Computed values

wurtzite GaN (P63mc), B on N's site, charge +4, B relaxed off the site, like an interstitial beside a vacancy
functional: r2SCAN + T-matrix
remark: not checked against measurements; the defect's scattering is probably a little low; a charged defect's resonance can depend on the cell's size; rough, as a distortion around the defect is nearly unstable
lowest resonant phonon-scattering frequency, sharp or broad, from the scattering phase shifts: 2.1 THz

β-Si3N4, P_Si, net charge -1, off-centre P in the optimised geometry, akin to an interstitial with an adjacent vacancy
functional: HSE06 (partly with r2SCAN force constants) + T-matrix
remark: not checked against measurements; the defect's scattering is probably a little low; a charged defect's resonance can depend on the cell's size; this method makes the pure crystal's conductivity far too high
lowest resonant phonon-scattering frequency, sharp or broad, from the scattering phase shifts: 5.4 THz

alpha-Al2O3 (R-3c), vacancy on O's site, charge +2
functional: r2SCAN + T-matrix
remark: not checked against measurements; the defect's scattering is probably a little low; a charged defect's resonance can depend on the cell's size; a lower structure may have been missed; this charge state may not be the stable one
lowest resonant phonon-scattering frequency, sharp or broad, from the scattering phase shifts: 8.9 THz

zincblende BP, Sb_B, electrically neutral
functional: PBEsol (partly with r2SCAN force constants) + T-matrix
remark: not checked against measurements; rough, as its electronic state depends on the k-points
lowest resonant phonon-scattering frequency, sharp or broad, from the scattering phase shifts: 2.2 THz

zincblende ZnSe, C_Se, charge state -2
functional: r2SCAN + T-matrix
remark: not checked against measurements; the defect's scattering is probably a little low; a charged defect's resonance can depend on the cell's size
lowest resonant phonon-scattering frequency, sharp or broad, from the scattering phase shifts: 3.1 THz